Computed values

Task: estimate the r²SCAN result for Cu₄I₃Cl (P4̄3m).
Answer: density 5.522 g/cm³, mean distance to the nearest neighbour 2.465 Å, lattice constant a 5.864 Å, mean distance from I to its 4 nearest neighbours 2.593 Å and mean distance from Cl to its 4 nearest neighbours 2.388 Å

Q: What does HISS give for a (110)-oriented surface of SrSbO₂Cl (P2₁/m) (10.5 Å film)?
A: The ionization energy is 7.05 eV.

Q: What does r²SCAN give for arsenic substituting for phosphorus in La₈SbP₃Te₄ (R3̄m) (1 in 6)?
A: The lattice constant a is 8.909 Å, the lattice constant c is 22.39 Å, the mean distance from the doped site to its 6 nearest neighbours is 3.070 Å and the change in volume per atom is 0.422 %.

Q: What does r²SCAN give for a (100)-oriented surface of strontium calcium bismuth sulfide (Sr₂Ca₂Bi₂S) (I4/mmm) (7.8 Å film)?
A: The work function is 3.15 eV.

Task: estimate the GGA-PBEsol result for a (100)-oriented surface of Ca₂CuO₂Cl₂ (I4/mmm) (9.6 Å film).
Answer: density of states within about 0.2 eV of the Fermi level 0.231 states/eV per atom

Task: estimate the AM05 result for phosphorus substituting for oxygen (site 2 of 2) in behoite (BeH₂O₂) (1 in 16).
Answer: net spin moment of the cell 1 μB

Task: estimate the r²SCAN result for silver aluminum tin selenide (AgAlSnSe₄) (Imma).
Answer: lattice constant a 7.708 Å, lattice constant b 7.959 Å and lattice constant c 11.00 Å

Q: What does r²SCAN give for strontium iridium germanide (SrIrGe₃) (I4mm)?
A: The lattice constant a is 4.477 Å, the lattice constant c is 10.10 Å, the density is 8.164 g/cm³, the mean distance to the nearest neighbour is 2.608 Å and the shortest distance between two atoms is 2.403 Å.

Task: estimate the HSE result for Cs₄CrSe₂S₂ (C2).
Answer: volume 39.6 Å³ per atom

Task: estimate the LDA result for antimony substituting for lead (6-fold site) in lead oxide (Pb₂O₃) (R3̄) (1 in 16) (remark: doubtful: it includes the strain energy of another functional's geometry).
Answer: substitution energy -1.67 eV

Q: What does HSE give for sodium substituting for molybdenum in tantalum molybdenum nitride (TaMoN) (P4/nmm) (1 in 8)?
A: The substitution energy is 4.39 eV.

Task: estimate the r²SCAN result for a (112̄0)-oriented surface of In₂GaP₂As (P3̄m1) (9.5 Å film).
Answer: density of states within about 0.2 eV of the Fermi level 0.297 states/eV per atom

Q: What does HSE give for a neutral missing nickel atom (11-fold site) in nickel arsenide (Ni₅As₂) (C2/c) (28-atom cell, Ni-rich) (remark: doubtful: it includes the strain energy of another functional's geometry)?
A: The formation energy is 0.31 eV.

Task: estimate the HSE12s result for a (112̄0)-oriented surface of intermetallic Fe₂Co₂Ni (R3m) (3.7 Å film) (remark: doubtful: it includes the strain energy of another functional's geometry).
Answer: surface energy 1.62 J/m²

Q: What does r²SCAN give for zirconium substituting for hafnium in intermetallic HfPd₆Al (P4/mmm) (1 in 4)?
A: The substitution energy is 0.11 eV.

Q: What does r²SCAN give for a (110)-oriented surface of intermetallic HfZrMoZn (F4̄3m) (9.3 Å film)?
A: The surface energy is 1.95 J/m².